ωB97X-D3(BJ) predicts that gaseous ZrBr3⁻ (triplet, anion of: zirconium tribromide) (remark: a ground state's spin is unsure) has a shortest Zr-Br distance (center to ligand) of 2.571 Å, a longest Zr-Br distance (center to ligand) of 2.604 Å, a smallest Br-Zr-Br angle of 109 degrees and a largest Br-Zr-Br angle of 131 degrees.

ωB97X-D3(BJ) predicts that gaseous ZrBr4⁺ (doublet, cation of: zirconium tetrabromide) has a shortest Zr-Br distance (center to ligand) of 2.403 Å, a longest Zr-Br distance (center to ligand) of 2.531 Å, a smallest Br-Zr-Br angle of 71 degrees and a largest Br-Zr-Br angle of 116 degrees.